First-principles data

DFT-r2SCAN run on cubic Mg3N2 (Pn-3m, #224) finished: K_0 = 113 GPa